CdIn4Sb4S [R3m] by DFT-PBEsol => energy of formation -0.1 eV/atom
orthorhombic In2AuSb [Amm2, no. 38] by OFR2 (remark: doubtful: it includes the strain energy of another functional's geometry) => energy of formation -0.1 eV/atom
Zr2BiN [P63/mmc] by TM (remark: doubtful: it includes the strain energy of another functional's geometry) => energy of formation -1.1 eV/atom
tetragonal CrRh6Ag [P4/mmm, no. 123] by MS-PBEl => energy of formation 0.1 eV/atom
MnPt2Sn [Fm-3m] by OFR2 => energy of formation -0.4 eV/atom
monoclinic CaIr2In2 [P21/m, no. 11] by DFT-PBEsol => energy of formation -0.2 eV/atom
monoclinic LiNb3O8 [P21/c, no. 14] by DFT-PBEsol => energy of formation -2.7 eV/atom
monoclinic Al6NPAs4 [Pm, no. 6] by MACE-MPA-0 (machine-learned potential) => energy of formation -0.5 eV/atom
trigonal VSn3S7Te [P3m1, no. 156] by rev-vdW-DF2 => energy of formation -0.5 eV/atom
tetragonal FeRh4ZnSn2 [P4/mmm, no. 123] by rVV10 (remark: not the ground state) => energy of formation -0.3 eV/atom
WMo2S2Se2Te2 [P3m1], P3m1 order with 8% unlike pairs by GAM (remark: doubtful: it includes the strain energy of another functional's geometry) => energy of formation -0.2 eV/atom
tetragonal Co2NiGeSi2 [P4/mmm, no. 123] by DFT-PBEsol => energy of formation -0.4 eV/atom
tetragonal CaBaTi2O6 [P4mm, no. 99] by DFT-r2SCAN => energy of formation -3.4 eV/atom
trigonal CsHgInF6 [P312, no. 149] by DFT-HSE06 => energy of formation -2.4 eV/atom
trigonal SbSe2 [P-3m1, no. 164] by PET-MAD-S 1.6 (machine-learned potential) (remark: doubtful: it includes the strain energy of another functional's geometry) => energy of formation -0.2 eV/atom
BaLaNO [R3m] by MACE-MPA-0 (machine-learned potential) => energy of formation -2.0 eV/atom
orthorhombic ScZr4In [Cmmm, no. 65] by DFT-r2SCAN => energy of formation -0.2 eV/atom
monoclinic Ge4Si7C [Pm, no. 6] by optB88-vdW (remark: doubtful: it includes the strain energy of another functional's geometry) => energy of formation 0.2 eV/atom
Zr2TiBi [Cmcm] by SOGGA11 (remark: doubtful: it relaxed to a cell whose proportions differ from the given one's by over 8%) => energy of formation -0.3 eV/atom
NbSn2S5Se [P3m1] by r2SCAN-L (remark: doubtful: it includes the strain energy of another functional's geometry) => energy of formation -0.7 eV/atom
orthorhombic Ba3Ag3Cd2InGe6 [F222, no. 22] by optB88-vdW (remark: doubtful: it includes the strain energy of another functional's geometry) => energy of formation -0.4 eV/atom
Ca2Lu2O5 [P4/mmm] by WC => energy of formation -3.2 eV/atom
orthorhombic Mg2VSb3 [Cmcm, no. 63] by DFT-PBEsol => energy of formation 0.1 eV/atom
monoclinic PbZn4S2Te3 [Cm, no. 8] by DFT-PBEsol => energy of formation -0.4 eV/atom
tetragonal HoAs2O4Cl [P4/mmm, no. 123] by DFT-r2SCAN => energy of formation -1.9 eV/atom
cubic IrSn2 [Fm-3m, no. 225] by OFR2 => energy of formation -0.3 eV/atom
Au4Cu3Li [I4/mmm] by DFT-HSE06 => energy of formation -0.2 eV/atom
tetragonal Mg2CdZn2Te5 [I-4m2, no. 119] by PBEsol+D3(BJ) (remark: doubtful: it includes the strain energy of another functional's geometry) => energy of formation -0.4 eV/atom
rhombohedral CdZrO3 [R-3, no. 148] by DFT-PBEsol => energy of formation -2.5 eV/atom
trigonal Mg2SiS4 [P-3m1, no. 164] by DFT-PBEsol => energy of formation -1.1 eV/atom
CuS2TaO7 [Cmcm] by MACE-MPA-0+D3(BJ) (machine-learned potential) => energy of formation -1.7 eV/atom
orthorhombic Cs2PtBi2 [Cmcm, no. 63] by DFT-PBEsol => energy of formation -0.4 eV/atom